r2SCAN gives a (010)-oriented surface of Mg3WO6 [P2_1/c, monoclinic] (d_slab = 10.6 Å) an electron affinity χ of 2.9 eV.

HSE06 predicts that a (010)-oriented surface of TaNbMoP3 [Cm, monoclinic] (d_slab = 6.5 Å) has a calculated Eg of 0.0 eV.